First-principles data

Ba24LaO25 [I4/m] / r2SCAN / computed bandgap: 0.00 eV
LaRuGe [P4/nmm, No. 129] / r2SCAN / bulk elastic modulus: 73 GPa
Li3Eu3Te2O12 [Ia-3d], (110) surface / the study of adsorption in HSE06+D4 (starting from r2SCAN's structures) / adsorption energy E_ads of OH calculated using HSE06 with the D4 dispersion correction: 0.43 eV
Ti3MoGa4 [I4/mmm] / PBEsol / bulk elastic modulus: 146 GPa
BaPd₂Cd₂ [I4/mmm, No. 139], (112) facet, sites: 1 / RPA, on RPBE's structures / H adsorption energy (RPA): -0.37 eV
Ag₄CdAl₃ [P3m1, No. 156] / PBEsol / modulus of rigidity (G): 38 GPa / tensile modulus: 102 GPa
ZnHfN2 [P3m1], (01-11) surface / r2SCAN / surface energy σ: 1.47 J/m^2
NaSi₂N₃ [Cmc2₁, No. 36] / r2SCAN / bulk elastic modulus: 200 GPa